{"formula": "ZnCl/Rh(111)", "xc": "rev-vdW-DF2", "adsorbate net charge from Bader charge analysis [e]": 0.11, "work function shift on adsorption at 1 adsorbate per 1.01 nm² [eV]": 0.82, "upper end of the adsorbate's harmonic vibrational spectrum [cm⁻¹]": 405}
{"formula": "SiMe3(NMe2) adsorbed on TiN(111), with a full layer of O in the places of the next N", "case": "adsorbed without dissociation, 1.08/nm²", "xc": "r2SCAN+rVV10", "remark": "an idealized termination; a bond of the surface opens", "Q_Bader(adsorbate), net [e]": 0.20, "adsorption-induced work function change [eV]": -2.61}
{"formula": "Ir(CH2CCH2)/Ir(211)", "xc": "rev-vdW-DF2", "adsorbate net charge from Bader charge analysis [e]": -0.12, "work function shift on adsorption at 1 adsorbate per 1.09 nm² [eV]": -0.57, "upper end of the adsorbate's harmonic vibrational spectrum [cm⁻¹]": 3056}
{"formula": "COS/(2×2)-O/Ru(0001) with a quarter monolayer of hcp-site O", "case": "adsorbed without dissociation, 0.99/nm²", "xc": "r2SCAN+rVV10", "remark": "partly dissociated, with a bond stretched by over 18%; at best metastable, as a reacted form is lower in r2SCAN+rVV10", "Q_Bader(adsorbate), net [e]": -0.67, "adsorption-induced work function change [eV]": 0.14}
{"formula": "SiMe4 adsorbed on Si(100)-(2×1), with one F on each dimer atom", "case": "adsorbed without dissociation, 0.85/nm²", "xc": "r2SCAN+rVV10", "Q_Bader(adsorbate), net [e]": 0.04, "change in vacuum level on adsorption [eV]": -0.20}
{"formula": "SiH3SiH2 on (CH3)3CN/Mo(110) at a precoverage of 2.9 (CH3)3CN/nm²", "case": "A = 1.75 nm²", "xc": "rev-vdW-DF2", "remark": "an adsorbed state may be short-lived", "adsorbate net charge from Bader charge analysis [e]": -0.58, "work function change upon adsorption, ΔΦ [eV]": 0.11, "upper end of the adsorbate's harmonic vibrational spectrum [cm⁻¹]": 2144}
{"formula": "atomic O adsorbed on InP(100)-(2×2), ending in P dimers with one H each", "case": "surface coverage 0.72 /nm²", "xc": "r2SCAN+rVV10", "remark": "a bond of the surface opens", "Q_Bader(adsorbate), net [e]": -1.48, "change in vacuum level on adsorption [eV]": 0.11, "absolute value of the Hirshfeld magnetic moment on the adsorbate [μ_B]": 0.00}
{"formula": "CH2F2 adsorbed on silanol-terminated α-cristobalite SiO2(101), 4.9 single (non-geminal) silanols per nm²", "case": "adsorbed without dissociation, 0.61/nm²", "xc": "r2SCAN+rVV10", "Q_Bader(adsorbate), net [e]": 0.00, "change in vacuum level on adsorption [eV]": -0.01}
{"formula": "adsorbed AlCl3 on clean Cu2O(111)", "case": "adsorbed without dissociation, 0.81/nm²", "xc": "r2SCAN+rVV10", "remark": "distant slab atoms move, so it may depend on the cell's size; the surface is metastable, as it has a lower form", "Q_Bader(adsorbate), net [e]": 0.22, "change in vacuum level on adsorption [eV]": 0.09}
{"formula": "cyclo[CH2CH2CH2CH2CH]* on Si-terminated C54-TiSi2(111)", "xc": "rev-vdW-DF2", "adsorbate net charge from Bader charge analysis [e]": -0.64, "work function shift on adsorption at 1 adsorbate per 1.36 nm² [eV]": -0.41, "upper end of the adsorbate's harmonic vibrational spectrum [cm⁻¹]": 3000}
{"formula": "CH3CH2CH2 adsorbate on Al3Ti(110), Al-terminated", "xc": "rev-vdW-DF2", "adsorbate net charge from Bader charge analysis [e]": -0.71, "work function shift on adsorption at 1 adsorbate per 1.4 nm² [eV]": 0.04, "upper end of the adsorbate's harmonic vibrational spectrum [cm⁻¹]": 2996}
{"formula": "CHC on Co/Si-terminated CoSi(100) with 15.4 preadsorbed Si atoms per nm²", "case": "A = 1.17 nm²", "xc": "rev-vdW-DF2", "remark": "the surface itself rearranges", "adsorbate net charge from Bader charge analysis [e]": -2.78, "work function change upon adsorption, ΔΦ [eV]": 0.05, "upper end of the adsorbate's harmonic vibrational spectrum [cm⁻¹]": 2959}
{"formula": "GaMe3 adsorbed on hydroxylated β-Ga2O3(010), with 5.8 terminal OH and 5.8 bridging OH per nm²", "case": "adsorbed without dissociation, 0.73/nm²", "xc": "r2SCAN+rVV10", "Q_Bader(adsorbate), net [e]": -0.04, "change in vacuum level on adsorption [eV]": 0.42}
{"formula": "Mo((CH3)3CNH)((CH3)3CN)(NH) adsorbed on Mo/N-terminated β-Mo2N(001)", "xc": "rev-vdW-DF2", "adsorbate net charge from Bader charge analysis [e]": -0.91, "work function shift on adsorption at 1 adsorbate per 1.62 nm² [eV]": -0.81, "upper end of the adsorbate's harmonic vibrational spectrum [cm⁻¹]": 3331}
{"formula": "AlCl3 adsorbed on the clean Co(0001) surface", "case": "adsorbed without dissociation, 1.19/nm²", "xc": "r2SCAN+rVV10", "remark": "at best metastable, as a reacted form is lower in r2SCAN+rVV10", "Q_Bader(adsorbate), net [e]": 0.02, "adsorption-induced work function change [eV]": 0.17, "absolute value of the Hirshfeld magnetic moment on the adsorbate [μ_B]": 0.11}
{"formula": "Ti(OMe)4 adsorbed on amorphous Al2O3 with 7.2 OH per nm²", "case": "adsorbed without dissociation, 0.90/nm²", "xc": "r2SCAN+rVV10", "remark": "one small patch, and a learned potential made the glass; the surface is metastable, as it has a lower form", "Q_Bader(adsorbate), net [e]": -0.01, "change in vacuum level on adsorption [eV]": -0.60}
{"formula": "tricarbonyl(1,3-cyclohexadiene)ruthenium adsorbed on W(110), with half a layer of O in threefold hollows (2×1)", "case": "adsorbed without dissociation, 0.88/nm²", "xc": "r2SCAN+rVV10", "remark": "a bond of the surface opens", "Q_Bader(adsorbate), net [e]": -1.43, "adsorption-induced work function change [eV]": -1.01}
{"formula": "CH3N(CH2)NH2 adsorbed on Cu(111)", "xc": "rev-vdW-DF2", "adsorbate net charge from Bader charge analysis [e]": -0.20, "work function shift on adsorption at 1 adsorbate per 0.9 nm² [eV]": -1.39, "upper end of the adsorbate's harmonic vibrational spectrum [cm⁻¹]": 3341}
{"formula": "cyclo[CCHCHCHCH] adsorbed on Si-terminated ZrSi2(021) (axes c < a < b)", "xc": "rev-vdW-DF2", "adsorbate net charge from Bader charge analysis [e]": -1.18, "work function shift on adsorption at 1 adsorbate per 0.92 nm² [eV]": -0.59, "upper end of the adsorbate's harmonic vibrational spectrum [cm⁻¹]": 3142}
{"formula": "EtOH adsorbed on β-Si3N4(0001) with 6.0 OH and 6.0 NH per nm²", "case": "coverage 0.67 per nm², intact", "xc": "r2SCAN+rVV10", "remark": "the surface is metastable, as it has a lower form", "Q_Bader(adsorbate), net [e]": 0.04, "change in vacuum level on adsorption [eV]": -0.70}
{"formula": "Al/Ni-terminated NiAl(110) with adsorbed AlH3Cl", "xc": "rev-vdW-DF2", "adsorbate net charge from Bader charge analysis [e]": -0.33, "work function shift on adsorption at 1 adsorbate per 0.94 nm² [eV]": 0.40, "upper end of the adsorbate's harmonic vibrational spectrum [cm⁻¹]": 1680}
{"formula": "bare m-HfO2(001) with adsorbed MoO2Cl2", "case": "adsorbed without dissociation, 0.95/nm²", "xc": "r2SCAN+rVV10", "remark": "partly dissociated, with a bond stretched by over 18%; the surface is metastable, as it has a lower form; at best metastable, as a reacted form is lower in r2SCAN+rVV10; a bond of the surface opens", "Q_Bader(adsorbate), net [e]": -0.20, "change in vacuum level on adsorption [eV]": 0.86}